Computed values

Compound; Space group; Functional; Remark; Pockels coefficient r51 [pm/V]; Pockels coefficient r13 [pm/V]; Pockels coefficient r23 [pm/V]; Pockels coefficient r42 [pm/V]; Pockels coefficient r33 [pm/V]
In5P3S3; Pmm2; r2SCAN and r2SCAN+rVV10; signs depend on the cell's orientation; -4.80; -2.66; 2.24; 2.20; -0.39